AlN, As interstitial, -1 charge state, 1 × 10²⁰ defects per cm³, excluding scattering by free carriers, isotropic average by PBEsol (partly with r2SCAN force constants) + T-matrix and Boltzmann transport (remark: the same calculation in r2SCAN missed its lab check on dopants that give free carriers; the defect's scattering is probably a little low; rough, as an atom is too loosely held to be harmonic) → reduction in lattice thermal conductivity at room temperature 80 %, extra thermal resistivity at room temperature 12 m K/kW
3C-SiC, substitutional Ca impurity at the Si site, q = -1, 1 unpaired spin, defect density 1e20 cm⁻³, without phonon-carrier scattering by PBEsol (partly with r2SCAN force constants) + T-matrix and Boltzmann transport (remark: the same calculation in r2SCAN missed its lab check on dopants that give free carriers; the defect's scattering is probably a little low; leaves out scattering by the defect's spin or reorientation; may not be converged in the phonon mesh; from a small supercell, whose images affect the defect strongly; sensitive to a small gap between the defect's levels) → reduction in lattice thermal conductivity at room temperature 64 %, extra thermal resistivity at room temperature 3.7 m K/kW
BN [F-43m, #216], As interstitial, charge state -1, free-carrier scattering neglected, defect concentration 1 × 10²⁰ cm⁻³ by PBEsol (partly with r2SCAN force constants) + T-matrix and Boltzmann transport (remark: the same calculation in r2SCAN missed its lab check on dopants that give free carriers; the defect's scattering is probably a little low; from a small supercell, whose images affect the defect strongly) → reduction in lattice thermal conductivity at room temperature 71 %, extra thermal resistivity at room temperature 2.8 m K/kW
diamond (C), Fe interstitial, charge state -2, free-carrier scattering neglected, defect concentration 1 × 10²⁰ cm⁻³ by PBEsol (partly with r2SCAN force constants) + T-matrix and Boltzmann transport (remark: the same calculation in r2SCAN missed its lab check on dopants that give free carriers; from a small supercell, whose images affect the defect strongly) → reduction in lattice thermal conductivity at room temperature 82 %, extra thermal resistivity at room temperature 2.0 m K/kW
beta-Si3N4, substitutional C impurity at the N site, N site at Wyckoff 2c (3-fold axis), q = -1, without phonon–carrier scattering, defect density 1e20 cm⁻³, orientational average by PBEsol (partly with r2SCAN force constants) + T-matrix and Boltzmann transport (remark: the same calculation in r2SCAN missed its lab check on dopants that give free carriers; the defect's scattering is probably a little low; the change in the bonds probably reaches beyond the atoms calculated; this method makes the pure crystal's conductivity far too high; a defect's relative effect may be much too large) → reduction in lattice thermal conductivity at room temperature 13 %
ZnInGaO4 [R3m, #160], substitutional P impurity at the O site, ordered structure, O site coordinated by 3 Ga and 1 Zn, +1 charge state, P relaxed off-center, electron-phonon scattering neglected, defect concentration 1×10²⁰ cm⁻³, directionally averaged by HSE06 (partly with r2SCAN force constants) + T-matrix and Boltzmann transport (remark: the same calculation in r2SCAN missed its lab check on dopants that give free carriers; the defect's scattering is probably a little low; the real, disordered material conducts heat much less well; probably a little high, from the phonon mesh) → reduction in lattice thermal conductivity at room temperature 27 %, extra thermal resistivity at room temperature 15 m K/kW
corundum (Al2O3), substitutional Nb impurity at the Al site, +2 charge state, 1 × 10²⁰ defects per cm³, excluding scattering by free carriers, isotropic average by PBEsol (partly with r2SCAN force constants) + T-matrix and Boltzmann transport (remark: the same calculation in r2SCAN missed its lab check on dopants that give free carriers; the defect's scattering is probably a little low; may not be converged in the phonon mesh) → reduction in lattice thermal conductivity at room temperature 28 %, extra thermal resistivity at room temperature 11 m K/kW
zinc-blende GaAs [F-43m], Bi on Ga's site, neutral, 1e20 defects/cm³ by r2SCAN + T-matrix and Boltzmann transport (remark: this method missed its lab check) → reduction in lattice thermal conductivity at room temperature 56 %, extra thermal resistivity at room temperature 30 m K/kW
Si, silicon vacancies, charge state +2, free-carrier scattering neglected, defect concentration 1 × 10²⁰ cm⁻³ by HSE06 (partly with r2SCAN force constants) + T-matrix and Boltzmann transport (remark: the same calculation in r2SCAN missed its lab check on dopants that give free carriers; the change in the bonds probably reaches beyond the atoms calculated; from a small supercell, whose images affect the defect strongly; a lower structure may have been missed; this charge state may not be the stable one; rough, as an atom is too loosely held to be harmonic) → reduction in lattice thermal conductivity at room temperature 72 %, extra thermal resistivity at room temperature 15 m K/kW
zinc-blende Ge0.5Si0.5, substitutional P impurity at the Si site, ordered structure, +1 charge state, defect concentration 1×10²⁰ cm⁻³, electron-phonon scattering neglected by PBEsol (partly with r2SCAN force constants) + T-matrix and Boltzmann transport (remark: the same calculation in r2SCAN missed its lab check on dopants that give free carriers; the real, disordered material conducts heat much less well) → reduction in lattice thermal conductivity at room temperature 8.5 %, extra thermal resistivity at room temperature 0.85 m K/kW
MgO, substitutional C impurity at the Mg site, charge state +2, off-center C, free-carrier scattering neglected, defect concentration 1×10²⁰ cm⁻³ by PBEsol (partly with r2SCAN force constants) + T-matrix and Boltzmann transport (remark: the same calculation in r2SCAN missed its lab check on dopants that give free carriers; the defect's scattering is probably a little low) → reduction in lattice thermal conductivity at room temperature 35 %, extra thermal resistivity at room temperature 9.8 m K/kW
α-Ga2O3 [R-3c, #167], substitutional Al impurity at the Ga site, isotropic average, with 1e20 neutral defects per cm³ by PBEsol (partly with r2SCAN force constants) + T-matrix and Boltzmann transport (remark: the same calculation in r2SCAN missed its lab check) → reduction in lattice thermal conductivity at room temperature 2.8 %, extra thermal resistivity at room temperature 1.9 m K/kW